DFT results

With r2SCAN, we obtain for Mg_Ga with added H near the a-HfO$_2$/a-InGaZnO$_4$ interface (3.1 Å into the amorphous InGaZnO4 from interface 1) (remark: one site in one model; its depth differs with its charge; this method missed its lab check) a bond length O-H (q = +2) of 0.978 Å, a harmonic O–H stretching wavenumber in charge state +2 of 3486 1/cm, an anharmonic O-H stretch wavenumber, charge state +2 of 3241 1/cm, a harmonic ν̃(O–D) for defect charge +2 of 2538 1/cm and an anharmonic O-D LVM wavenumber, q = +2 of 2409 1/cm.
Calculations on a Ga vacancy with added 3 H near the interface of amorphous Al2O3 on β-Ga2O3(-201) (2.3 Å into the β-Ga2O3 from interface 1) with r2SCAN (remark: one site in one model; this method missed its lab check) yield a bond length O-H (q = 0) of 0.972 Å, a harmonic O–H stretching wavenumber in charge state 0 of 3562 1/cm, an anharmonic O-H stretch wavenumber, charge state 0 of 3317 1/cm, a harmonic ν̃(O–D) for defect charge 0 of 2593 1/cm and an anharmonic O-D LVM wavenumber, q = 0 of 2464 1/cm.